Calculated properties

Task: estimate the PBE0@PBE result for a sheet of As2Te3 (-0.8% biaxial strain in its plane).
Answer: electron affinity 3.56 eV

Task: estimate the PBEsol result for hexagonal AgBSi in P6_3/mmc, no. 194.
Answer: V/N 13.7 A^3/atom

Task: estimate the HSE06 result for NaCrO2 in C2/m.
Answer: maximum spin magnetic moment on a single atom 2.492 μB

Q: What does PBEsol give for NbAsP in Cm (-2.25% uniaxial strain along [010], other dimensions held)?
A: The mean density of states in a window of roughly ±0.4 eV centred on EF is 0.157 states/eV per atom, the strain-induced change in total energy is 7.263 meV/atom and the uniaxial stress (tension positive) is -5.941 GPa.

Q: What does PET-OMAD-S (machine-learned potential) give for rhombohedral Ge3Si3N8 in R-3m, no. 166?
A: The single-crystal elastic constant C44 is 187.7 GPa, the Poisson's ratio νH in the Hill approximation is 0.193, the empirically estimated Vickers hardness is 31.30 GPa, the vL (polycrystal) is 10.03 km/s, the transverse sound velocity vt of the polycrystalline aggregate is 6.186 km/s and the ΘD (elastic) is 974.3 K.

Task: estimate the LDA result for monoclinic Sn5GeSi10 in P2, no. 3 (+2% biaxial (100) strain at constant perpendicular cell length).
Answer: strain-induced change in total energy 9.570 meV/atom and ⟨σ∥⟩ (tension positive) 3.042 GPa

Task: estimate the HSE06@PBE result for a sheet of Mo2S3Se (-2.4% biaxial strain in its plane) (remark: doubtful).
Answer: electron affinity 3.79 eV

Task: estimate the PBE result for rhombohedral FeCuSi4 in R-3m, no. 166.
Answer: V/N 13.7 A^3/atom

Q: What does PBE+D3(BJ) give for α-gallium mononitride?
A: The theoretical Eg^dir is 1.739 eV.
Experiment gives it a band gap of 3.39 eV (2H, 300 K).

Task: estimate the PBE result for elemental gallium-I (-1% (100) biaxial strain) (remark: doubtful: the k-mesh, or the interpolation on it, may be too coarse).
Answer: strain-induced change in total energy 1.297 meV/atom and ⟨σ∥⟩ (tension positive) -1.087 GPa

Q: What does PBEsol give for In2Al2As3P in R3m?
A: The E_form is -0.31 eV per atom.

Q: What does r2SCAN+D4 give for zinc-blende GaP in F-43m?
A: The compression modulus is 90 GPa.
Experimentally, it has a bulk modulus of 88.3 GPa.

Task: estimate the PBE result for HfZrO4 in Pc (+0.5% uniaxial strain along [100]).
Answer: strain-induced change in total energy 0.224 meV/atom and uniaxial stress (tension positive) 1.135 GPa

Q: What does MACE-MPA-0 (machine-learned potential) give for hexagonal SnSe (stannous selenide) in P6_3mc, no. 186 (remark: doubtful: it includes the strain energy of another functional's geometry)?
A: The E_form is -0.31 eV per atom.
As measured, SnSe (Pnma) has a formation enthalpy of -88.7 kJ/mol (298.15 K).

Task: estimate the r2SCAN+rVV10 result for orthorhombic Bi2FeAlO6 in Pmm2, no. 25 (+2% (001) biaxial strain) (remark: not the ground state; doubtful).
Answer: conduction-band effective mass 2.77 mₑ

Q: What does PBE give for tetragonal V2CrO6 in I-42m, no. 121?
A: The V/N is 10.3 A^3/atom.

Task: estimate the PBEsol result for orthorhombic Sr4ZrTi3O12 in Pmmm, no. 47 (at 4 gigapascals).
Answer: maximum first-shell Ti–neighbour separation r_max 1.974 angstrom and relative volume change -2.126 %

Task: estimate the PBEsol result for orthorhombic Co3NiSi8 in Cmmm, no. 65.
Answer: V/N 12.6 A^3/atom

Task: estimate the PBE+D3(BJ) result for Janus SnSSe in P3m1 (+3.6% uniaxial strain along [11-20]).
Answer: harmonic mean of the directional hole effective masses 0.598 mₑ, strain-induced change in total energy 8.940 meV/atom and uniaxial stress (tension positive) 3.149 GPa

Task: estimate the PET-OMat-S (machine-learned potential) result for CoPdNi2Ge4 in Pm (-2.4% biaxial strain in the (001) plane).
Answer: strain-induced change in total energy 9.979 meV/atom and ⟨σ∥⟩ (tension positive) -4.792 GPa

Task: estimate the optB88-vdW result for LaLuAl2O6 in P4/mmm (at 7.5 GPa).
Answer: theoretical band-gap energy 3.20 eV

Q: What does PBEsol give for rhombohedral Li3BiS3 in R3c, no. 161 (at 10 gigapascals)?
A: The relative volume change is -20.16 %.

Task: estimate the GFN1-xTB (tight binding) result for PbSi5C6 in P3m1.
Answer: lowest optical-branch frequency at the BZ center (negative for an imaginary mode) 69.94 1/cm

Q: What does PBE give for orthorhombic ZrTi3Si4 in Pmm2, no. 25?
A: The V/N is 15.8 A^3/atom.